Calculated properties

rhombohedral ordered Hg0.5Zn0.5S0.5Se0.5 (No. 160), biaxially strained by +3% in the (0001) plane, cell otherwise fixed
functional: DFT (LDA)
lowest optical phonon at the zone centre (negative if imaginary): 39.10 cm⁻¹

Pb4HgSTe4 (I4mm)
functional: PET-OMat-S (machine-learned potential)
lowest optical phonon at the zone centre (negative if imaginary): -85.72 cm⁻¹

rhombohedral KMg2BO3F2 (No. 155)
functional: SevenNet-l3i5 (machine-learned potential)
lowest optical phonon at the zone centre (negative if imaginary): -31.40 cm⁻¹

rhombohedral Ti3NiTe6 (No. 148)
functional: PET-OMat-S (machine-learned potential)
lowest optical phonon at the zone centre (negative if imaginary): 73.44 cm⁻¹